Calculated properties

Formula; Symmetry; Functional; Remark; ΔEf [eV atom⁻¹]; experiment
MgCu2SnTe4; P-42m; DFT-PBEsol; -; -0.26; -
β-Zn2P2O7; C2/m; DFT-r2SCAN; -; -2.18; Zn2P2O7 (C2/c): formation enthalpy -600 kcal/mol (single crystal, 298.15 K)
In2SSe2; C2/m; DFT-PBEsol; -; -0.51; -
orthorhombic Pt8MoCrV2; Fmmm; r2SCAN+rVV10; "not the ground state; doubtful"; -0.47; -